Calculated properties

## AlB2-type CrB2 (P6/mmm)
DFT-r2SCAN results
magnetic moment: 0.0 μ_B/atom

## trigonal copper(I) telluride (P$\bar{3}$m1, trigonal)
DFT-r2SCAN results
magnetic moment: 0.0 μ_B/atom

## rhombohedral FrDy$_{2}$AlO$_{5}$ (R32, rhombohedral)
DFT-r2SCAN results
remark: 4f moments left out
magnetic moment: 0.0 μ_B/atom

## Sr5VSb4 (C2)
DFT-r2SCAN results
magnetic moment: 0.0 μ_B/atom